First-principles data

HSE06 hybrid DFT run on β-Ga2O3 [C2/m], S on O's site next to a vacancy of Ga, charge 0, spin 1/2, on the Ga site with 4 O at a mean 1.84 Å and the O site with 3 Ga at a mean 1.87 Å, about C1 symmetry, nucleus: Ga with 3 O at 1.83 to 1.87 Å and 1 S at 2.30 Å, 2.3 Å from the atom with the most spin (remark: a lower, rearranged state exists) finished: ⁶⁹Ga quadrupole coupling constant = 38.2 MHz, η = 0.43, atomic spin population (Voronoi partitioning) = 0.010 electrons, s-orbital spin population in the atom's PAW sphere = -0.004 electrons, atomic p spin population ρp (PAW sphere) = -0.002 electrons, integrated d spin density inside the atomic PAW sphere = 0.004 electrons
harmonic transition-state theory on RPBE//rev-vdW-DF2 run on Si3H8* → SiH3SiHSiH3* + H* over Si-terminated NbSi2(10-12) in the presence of 7.8 CH3 per nm², surface cell area 1.53 nm² (remark: the surface itself rearranges; the layer rearranges into a higher form than its reference, and a lower one may exist; an adsorbed state may be short-lived; the barrier may be too high, as the path starts above the reactants' lowest state; may include a further rebuilding of the surface) finished: log10 of the reverse reaction rate per site in s⁻¹ at unit coverages and 300 °C = 5.8